DFT results

Compound  Case  Theory  Remark  Result
clean ruthenium (0001) surface  reaction Si(nPr)(OMe)3 → C6H15O3Si* + H* (by C-H scission; Si(nPr)(OMe)3 = trimethoxy(propyl)silane), 1.01 nm² cell  RPBE//r2SCAN+rVV10  not checked against measurements  ΔEr for forming the adsorbed products from the non-interacting reactants, with the surface annealed 0.58 eV
reaction MoCp2Cl2* + Al* → MoCp2Cl* + AlCl* on Mo(110)  -  harmonic transition-state theory on optB88-vdW//rev-vdW-DF2  the same calculation in rev-vdW-DF2 missed its lab check on barriers; further bonds break past the saddle  log10 k_fwd (s⁻¹ per site, unit coverages) at 200 °C 12.1; log10 k_fwd (s⁻¹ per site, unit coverages) at 300 °C 12.3; log10 k_fwd (s⁻¹ per site, unit coverages) at 400 °C 12.5; log10 of the reverse rate constant in s⁻¹ at 300 °C, per site at unit coverages -12.7